Simulation summary

With DFT (PBEsol), we obtain for K2Cu2STe [Amm2] (on the lattice of Rb2Cu2STe) a theoretical lowest direct bandgap of 1.367 eV.